Simulation summary

| Crystal | Space group | System | Method | Specific surface energy [J/m²] |
|---|---|---|---|---|
| hexagonal HfTa₂ (10-13) surface | #194 | - | r²SCAN | 2.24 |
| orthorhombic Sn₃SiO₈ (233) surface | #71 | - | r²SCAN | 1.36 |
| orthorhombic Mg₅Cd₆ (131) surface | #65 | - | r²SCAN | 0.59 |
| La3Mg7Ir4 | C2/m | (112) surface | r²SCAN | 1.02 |
| cubic InBi (210) surface | #216 | - | r2SCAN+rVV10 | 0.53 |
| tetragonal ScZnAl₂ (100) surface | #123 | - | r²SCAN | 1.58 |
| triclinic Hg₈Pb₃ (01-2) surface | #2 | - | r²SCAN | 0.28 |
| monoclinic CaGa₂S₄ (111) surface | #14 | - | r²SCAN | 0.48 |